Computed values

amorphous SiO₂ with 4.1 OH groups/nm², C atom (in a molecule with no bond to the surface; bonded to 3 H and C) of intact adsorbed BuSH, 0.69 nm⁻² coverage | r2SCAN on r2SCAN+rVV10 geometries (remark: one small patch, and a learned potential made the glass; the surface is metastable, as it has a lower form) | Q_Bader of C (ground state): 0.02 e | q_Bader(C) with the core hole (hole charge included): -1.10 e | adsorbate Bader electron gain in the core-hole state (overstates charge transfer): 0.06